BaCaAsH (P63mc) by DFT-r2SCAN => ρ 3.700 g/cm³, mean nearest-neighbor separation 2.576 Å, unit-cell parameter a 4.858 Å, cell parameter along the c axis 11.12 Å, ⟨d⟩ from the As site to its 3 NNs 2.886 Å
SrEu₃Mg₄ (P4/mmm, No. 123) by DFT-PBEsol => ρ 4.184 g/cm³, mean nearest-neighbor separation 3.439 Å, unit-cell parameter a 5.643 Å, cell parameter along the c axis 7.985 Å, ⟨d⟩ from the Eu site to its 8 NNs 3.445 Å